First-principles data

Sn2OH2 in #12 (-0.75% equibiaxial strain in (010)) was studied in rev-vdW-DF2, where its unit-cell edge length a equals 8.982 Å, its lattice parameter b equals 7.705 Å, its unit-cell edge length c equals 4.842 Å, its D_calc equals 5.082 g/cm^3, its mean nearest-neighbor separation equals 2.002 Å and its d_min(Sn–first shell) equals 1.923 Å.